Computed values

compound & symmetry & system & functional & result \\
\hline
In2Al5P3Bi4 & R3m & - & DFT-LDA & ΔEf -0.05 eV/atom \\
YGe₃ (yttrium germanide) & #63 & +2% uniaxial strain along [010] & HSE03 & lowest q = 0 optical phonon frequency ν_opt (minus sign if imaginary) 60.57 cm^-1 \\